{"compound": "low-cristobalite SiO2(101) (single-silanol coverage: 4.9 nm⁻²)", "system": "band of the O-H stretch of weakly hydrogen-bonded OH bonded to Si (the higher in wavenumber of 2 such; 2 modes per cell) at the reacting site before the step O-H* + SiMe2(NMe2)2 → O-SiMe(NMe2)2* + CH4, 1.6 nm² cell", "method": "DFT-PBEsol", "remark": "not checked against measurements", "infrared intensity per cell for polarization perpendicular to the surface [km/mol]": 2.9}
{"compound": "2-atom Zn cluster on the clean TiSi2 (C54) (001) surface", "system": "lowest form found, including any reaction with the surface", "method": "RPBE", "remark": "the same calculation in r2SCAN+rVV10 missed its lab check; may include a change of the surface itself; it reacts with the surface, and a lower structure may well be missing; the thin slab distorts; the surface is metastable, as it has a lower form", "island binding energy per atom with respect to well-separated adatoms (> 0 if bound) [eV]": -0.33}
{"compound": "wurtzite gallium mononitride", "system": "substitutional manganese on the gallium site neighboring substitutional boron on the gallium site, charge 0, spin 2, about C1 symmetry, nucleus: B with 4 N at 1.62 to 1.68 Å, part of the defect, 3.14 Å from the atom with the most spin", "method": "DD-PBE0 on HSE06 geometries", "a_iso(¹¹B) [MHz]": 3.49, "A_dip(¹¹B) (A∥ = A_iso + 2A_dip) [MHz]": 0.84, "boron-11 quadrupole coupling constant (QCC) [MHz]": -0.24, "integrated spin magnetization in the atom's Voronoi volume [electrons]": 0.014}
{"compound": "(001)Ge/GeO2 structure", "system": "Ge atom (bonded to 1 O at 1.79 Å and 3 Ge at 2.44 to 2.67 Å; 1.6 Å from the defect's centre; 1.5 Å into the Ge from the interface) at an O vacancy (charge 0; 0.9 Å into the Ge from the interface) in a stack", "method": "r2SCAN ΔSCF on HSE06 geometries", "remark": "atoms' shifts narrowly missed their lab check; one small model of the interface", "Ge 2p XPS chemical shift from the mean binding energy inside the defect-free germanium [eV]": 0.45}
{"compound": "a shorted capacitor of polar (Pca21) HfO2 (001) between W(110) electrodes", "system": "8 cation planes thick, bcc W strained to fit the film, abrupt single-domain model, polarization counted from cubic fluorite, with 1/2 O added for each outermost cation at its top interface, polarized away from the top interface", "method": "TASK on r2SCAN+rVV10 geometries", "remark": "not checked against measurements", "top-interface CBO shift from the stoichiometric-interface value [eV]": 0.19}
{"compound": "WOCl4(ads) on Si-terminated t-WSi2(112) (Cl precoverage = 6.4 nm⁻²)", "system": "1.24 nm² cell", "method": "RPBE//rev-vdW-DF2", "remark": "the same calculation in rev-vdW-DF2 missed its lab check on clean surfaces; the surface itself rearranges; the layer has a lower arrangement that the search missed; may include a further rebuilding of the surface", "E_ad (negative = bound) [eV]": 0.70}
{"compound": "ZnInGaO4", "space_group": "R3m", "system": "Gd on Zn's site, ordered model, charge +1, no free-carrier scattering, 1e20 defects/cm³, 300 K, relaxation-time approximation", "method": "HSE06 (partly with r2SCAN force constants) + T-matrix and Boltzmann transport", "remark": "the same calculation in r2SCAN missed its lab check on dopants that give free carriers; the defect's scattering is probably a little low; the real, disordered material conducts heat much less well", "frequency below which phonons contribute 50% of κ_L [THz]": 1.3, "phonon mean free path (MFP) at which cumulative κ reaches 50% of the total [nm]": 150}
{"compound": "non-crystalline ZrF4", "system": "reaction ZrBr3* + F* + HBr(g) → ZrBr4* + HF(g) at a top Zr atom (originally bonded to 6 F), 1.39 nm² cell", "method": "rev-vdW-DF2//r2SCAN+rVV10", "remark": "not checked against measurements; a state may be metastable; one site of one small amorphous model", "energy of reaction for ligand uptake [eV]": 0.92}